Calculated properties

Within r²SCAN, tetragonal sodium manganese oxide (Na3MnO4) in I-42m is found to have a total magnetic moment per atom of 0.25 μB/atom. Within mBEEF, triclinic intermetallic Co9AgCu2 in P-1 is found to have a total magnetic moment per atom of 1.37 μB/atom. monoclinic lithium calcium iron oxide (LiCaFeO3) in C2 was studied in LDA, where its total magnetic moment per atom equals 0.00 μB/atom. Within HLE17, trigonal cesium plutonium chloride (Cs2PuCl6) in P-3m1 is found to have a total magnetic moment per atom of 0.44 μB/atom.